Within r²SCAN+rVV10, O3 adsorbed on GaN(0001), with H on three in four of the top Ga atoms (coverage 0.95 per nm², intact) (remark: the gap nearly closes, so it's sensitive to the cell and method; the slab has an unscreened polarization field; at best metastable, as a reacted form is lower in r2SCAN+rVV10; a bond of the surface opens) is found to have a shortest adsorbate–surface O–Ga distance of 1.97 Å and a largest O-O bond length change upon adsorption of 0.092 Å.